Calculated properties

We ran DFT (PBEsol) on the (001) surface of AlSiP3 (space group Pnma) (6.1 Å film) and found that its ionization potential is 5.17 eV. We ran DFT (r2SCAN) on the Sr2Zn3O5 (010) surface (space group Immm, #71) (8.4 Å thick) and found that its ionization potential is 4.51 eV. When the Zn6S5Te (100) surface (space group C2, #5) (5.8 Å thick) is calculated with DFT (PBEsol), the ionization potential is 5.56 eV. We ran DFT (r2SCAN) on the FeBiO4 (110) surface (space group I4_1md, #109) (4.8 Å thick) and found that its ionization potential is 6.05 eV. We ran hybrid DFT (HSE06) on the Al2GeTe (110) surface (space group I-42d, #122) (10.5 Å thick) and found that its ionization potential is 5.18 eV. When the BeZn2SSe2 (100) surface (space group Imm2, #44) (7.6 Å thick) is calculated with DFT (r2SCAN), the ionization potential is 6.04 eV. When the ordered Sn0.25Si0.25Ge0.5 (10-10) surface (space group P-3m1, #164) (slab thickness 14.3 Å, H-passivated) is calculated with DFT (PBEsol), the ionization potential is 4.27 eV. When the ordered Hg0.75Zn0.25Se (100) surface (space group I-42m, #121) (6.0 Å thick) is calculated with hybrid DFT (HSE06), the ionization potential is 6.49 eV. We ran hybrid DFT (HSE06) on the Be2Zn3SSe4 (010) surface (space group Cm, #8) (3.8 Å thick) and found that its ionization potential is 6.70 eV. We ran DFT (PBEsol) on the scheelite-type GdVO4 (001) surface (5.6 Å thick) and found that its ionization potential is 7.17 eV. When Sn substituting for Hf (12-fold site) in a sheet of HfSTe (1 in 12) is calculated with HISS (remark: doubtful), the ionization potential is 5.54 eV. When the (010) surface of BaHOCl (space group Pnma) (4.8 Å film) is calculated with hybrid DFT (HSE06), the ionization potential is 6.96 eV. When the Pb3SnS4 (10-10) surface (space group R-3m, #166) (6.0 Å thick) is calculated with TM, the ionization potential is 4.27 eV. We ran DFT (PBEsol) on the RbGaP (010) surface (space group C2/m, #12) (4.0 Å thick) and found that its ionization potential is 2.18 eV. Measurements on CaF2 (Fm-3m) find an ionisation energy of 11.96 eV (printed as work function, Fermi energy plus half the gap). We ran hybrid DFT (HSE06) on the cubic CaF2 (311) surface (9.8 Å thick) and found that its ionization potential is 8.91 eV. We ran hybrid DFT (HSE06) on a (010) surface slab of Al2Si2O7 (thickness ≈ 12 Å, indices referred to the ordered cell, In substituted for the outermost Al) and found that its ionization potential is 7.12 eV. When the Fr3Bi (110) surface (space group Fm-3m, #225) (6.6 Å thick) is calculated with DFT (r2SCAN), the ionization potential is 1.92 eV. When the Tl2Pb2Se3 (110) surface (space group C2/m, #12) (12.4 Å thick) is calculated with hybrid DFT (HSE06), the ionization potential is 4.81 eV. We ran HISS on the (010) surface of Mg3Se2Te (space group Cc) (6.5 Å film) and found that its ionization potential is 6.63 eV. We ran hybrid DFT (HSE06) on the ordered In0.2Ga0.2Al0.6As (010) surface (space group Cm, #8) (4.1 Å thick) and found that its ionization potential is 5.92 eV. We ran DFT (PBEsol) on the TaO2 (001) surface (space group P2_1/c, #14) (10.1 Å thick) and found that its ionization potential is 4.36 eV. We ran SCAN+rVV10 on the ScSbO4 (001) surface (space group P2_1/c, #14) (5.3 Å thick) and found that its ionization potential is 7.21 eV. When the Ag3MnF7 (010) surface (space group Cm, #8) (10.6 Å thick) is calculated with DFT (PBEsol), the ionization potential is 6.06 eV. We ran DFT (r2SCAN) on the ZnTiO3 (100) surface (space group P-1, #2) (9.9 Å thick) and found that its ionization potential is 6.81 eV.